{"compound": "Zn(C₂H₅)₂ adsorbed on Mo(110) with an I precoverage of 5.3 nm⁻²", "system": "1.12 nm² cell", "method": "optB88-vdW//rev-vdW-DF2", "remark": "the same calculation in rev-vdW-DF2 missed its lab check on clean surfaces", "binding energy to the surface (negative if bound) [eV]": -0.91}
{"compound": "RuCl2(CO)3 adsorbed on Ru(0001) precovered with 7.9 CO per nm²", "system": "1.02 nm² cell", "method": "RPBE//rev-vdW-DF2", "remark": "the same calculation in rev-vdW-DF2 missed its lab check on clean surfaces", "binding energy to the surface (negative if bound) [eV]": 1.30}
{"compound": "Pt(MeCp)Me3 adsorbed on GaN(0001), with OH on three in four of the top Ga atoms and H2O on the rest", "system": "coverage 0.95 per nm², intact", "method": "HSE06-D3//r²SCAN+rVV10", "remark": "not checked against measurements; the slab has an unscreened polarization field; the surface is metastable, as it has a lower form", "ΔE_ads (negative means binding) [eV]": -0.69}
{"compound": "acetylacetone (enol) adsorbed on Si(111), with one OH on each top Si atom", "system": "coverage 0.87 per nm², intact", "method": "ωB97M-V//r²SCAN+rVV10", "remark": "not checked against measurements; an idealized termination", "ΔE_ads (negative means binding) [eV]": -0.85}
{"compound": "Co(CO)₄ on Co/Si-terminated CoSi(100) with 6.8 preadsorbed Cl atoms/nm²", "system": "1.17 nm² cell", "method": "r²SCAN+rVV10//rev-vdW-DF2", "remark": "the same calculation in rev-vdW-DF2 missed its lab check on clean surfaces; the surface itself rearranges; the layer rearranges into a higher form than its reference, and a lower one may exist; a pose with a barely broken bond is lower; an adsorbed state may be short-lived; it may split as it lands; the slab's lower magnetic state isn't used", "binding energy to the surface (negative if bound) [eV]": -1.57}
{"compound": "AsH3 adsorbed on hydroxylated monoclinic HfO2(001), with 7.6 bridging OH per nm²", "system": "coverage 0.95 per nm², intact", "method": "RPBE-D3//r²SCAN+rVV10", "remark": "not checked against measurements", "ΔE_ads (negative means binding) [eV]": -0.35}
{"compound": "CH2CHCCH adsorbed on Rh(100)", "method": "optB88-vdW//rev-vdW-DF2", "remark": "the same calculation in rev-vdW-DF2 missed its lab check", "binding energy to the surface (negative if bound) [eV]": -3.92, "ΔE_form (ref. CH₄(g) and H₂(g)) [eV]": 2.87}